Si(100)-(2×1), with one Cl on each dimer atom, etch step (*Si)2SiCl2 + HCl(g) → (*Si)SiCl3 + *SiH (HCl breaking the Si-Si back bond; once the site has reacted with 1 HCl), 1.18 nm² cell
functional: ωB97M-V//r2SCAN+rVV10 with a CCSD(T) cluster correction
remark: r2SCAN+rVV10 missed its lab check on barriers; includes the strain of a crowded layer
activation barrier relative to the adsorbed state: 1.97 eV
transition-state energy vs. reactants at infinite separation: 1.79 eV
reverse activation energy: 2.48 eV
overall barrier (largest rise from any state to a later one): 1.97 eV

Be_Ga substitutional defect at the 180° DW on (10-10) in wz-GaN, the zigzag inversion boundary IDB*, charge -1, one defect per 99 Å² of wall
functional: LDA on r2SCAN+rVV10 geometries
remark: not checked against measurements; uncorrected for its images' field, which can attract the wall
domain-wall binding energy of the defect (positive = bound): 0.138 eV
defect energy offset between the two domains, magnitude: 0.000 eV

Ir(111), with a quarter layer of O in fcc hollows (2×2), S atom (bonded to 2 H, and to Ir of the surface) of intact adsorbed H2S, coverage 0.98 per nm²
functional: r2SCAN+rVV10
sulfur–hydrogen bond length: 1.36 Å
adsorbate–surface S–Ir bond length: 2.33 Å
vertical distance above the highest heavy atom of the adsorbate-free surface: 1.2 Å

amorphous HfO2 with 6.7 OH/nm², MoCl5 adsorbed on a full inhibitor layer of 3-hexyne (bound by hexyne + H* → C6H11*; 2.5 per nm²), 1.19 nm² cell
functional: rev-vdW-DF2//r2SCAN+rVV10
remark: not checked against measurements; one patch of a glass that a learned potential made; the adsorbed precursor is ionized, so this holds only at about one per cell
molecular E_ads, negative for exothermic adsorption: -0.69 eV

gallium arsenide (GaAs), Sb_Ga center, neutral, 1e20 defects/cm³
functional: HSE06 (partly with r2SCAN force constants) + T-matrix and Boltzmann transport
remark: the same calculation in r2SCAN missed its lab check; rough, as its electronic state depends on the k-points; the force constants are rough
⟨τph-def⁻¹⟩ at 0.5 THz (mass difference only): 0.0061 ns⁻¹
⟨τph-def⁻¹⟩ at 1 THz (mass difference only): 0.13 ns⁻¹
⟨τph-def⁻¹⟩ at 1.5 THz (mass difference only): 1.4 ns⁻¹
⟨τph-def⁻¹⟩ at 2 THz (mass difference only): 15 ns⁻¹
⟨τph-def⁻¹⟩ at 3 THz (mass difference only): 11 ns⁻¹
⟨τph-def⁻¹⟩ at 4 THz (mass difference only): 2.3 ns⁻¹

pristine molybdenum (110) substrate, C atom (bonded to H and 2 C, and to Mo of the surface; C-C 1.45 Å, C-surface Mo 2.20 Å; one of 3 alike) of intact adsorbed aniline, coverage 0.89 per nm²
functional: r2SCAN ΔSCF on r2SCAN+rVV10 geometries
remark: its lab check passed, but had no case like this
C 1s core-electron binding energy (CEBE) from EF on a scale anchored to one measured line: 284.29 eV

amorphous In-Ga-Zn oxide (In:Ga:Zn = 1:1:2), In atom (neighbours O at 2.14, 2.22, 2.27, 2.37 and 2.45 Å; H at 1.81 Å; nearest metal Zn at 3.09 Å; 1.81 Å from the defect) at an O vacancy holding one H (charge -1; as H on metal; the missing O was bonded to 2 In and 2 Zn; nearest metals Zn at 1.6 Å, In at 1.9 Å, Zn at 2.3 Å, In at 2.8 Å and Zn at 3.5 Å)
functional: LAK ΔSCF on r2SCAN geometries
remark: not checked against measurements; a learned potential made the glass; metals trap two of the electrons, and in HSE06 such forms are almost never as stable as charge +1; without the cell's charged background, about 0.2 eV higher per unit of positive charge
In 3d chemical shift in binding energy, referenced to the average of all In sites in the defect-free film: 0.19 eV

zirconium nickel silicide ZrNiSi (space group Pnma, No. 62), r2SCAN structure, axes b < a < c
functional: r2SCAN + spin-orbit coupling + Boltzmann transport with a constant mean free path
remark: not checked against measurements
transverse orbital magnetoresistance ratio averaged over three axes for field times mean free path of 100 T nm: 4.5 %
transverse orbital magnetoresistance ratio averaged over three axes for field times mean free path of 1000 T nm: 120 %
three-axis-averaged longitudinal orbital magnetoresistance at Bλ = 100 T·nm: 0.91 %
three-axis-averaged longitudinal orbital magnetoresistance at Bλ = 1000 T·nm: 11 %

gaseous SiF4(py), name: tetrafluoro(pyridine)silicon
functional: ωB97X-D3(BJ)
E_ZPE: 2.857 eV

methylated amorphous SiO2 (a model of SiOCH), with 2.8 Si-CH3 and 1.4 OH per nm², inhibitor layer of CF3COOH (bound by CF3COOH + OH* → C2O2F3* + H2O), 1.45 nm² cell
functional: rev-vdW-DF2//r2SCAN+rVV10
remark: r2SCAN+rVV10 missed its lab check on layers' densities and losses; another form might fill its gaps; one patch of a glass that a learned potential made; the slab may have a lower form; this layer may not form
reaction energy per newly adsorbed molecule as the surface density rises from 0 to 0.7 molecules/nm²: 0.03 eV
reaction energy per newly adsorbed molecule as the surface density rises from 0.7 to 1.4 molecules/nm²: 0.91 eV

the product complex of the gas-phase ligand exchange RhCl3 + AlH3 → RhHCl2 + AlH2Cl, singlet
functional: ωB97X-D3(BJ)
Rh-Cl bond length (bond that breaks during the reaction): 3.91 Å
Mayer bond index of the Rh-Cl bond that the reaction cleaves: 0.02
Al-H bond length (bond that breaks during the reaction): 2.27 Å
Mayer bond index of the Al-H bond that the reaction cleaves: 0.09
Rh-H internuclear distance for the bond formed in going from reactants to products: 1.50 Å
rhodium-hydrogen bond order from Mayer analysis for the bond that the reaction forms: 0.88

zinc-blende Ge0.5Si0.5, Br_Ge center
functional: DD-RSH-CAM
remark: a lower state may be missing; a charge may not be stable
(+/0) CTL above the VBM: 0.69 eV
(+/0) CTL below the CBM: 0.31 eV